Calculated properties

Ga2NP (space group P3m1, trigonal) was studied in PET-MAD-S 1.6 (machine-learned potential), where its V/N equals 16 A^3/atom.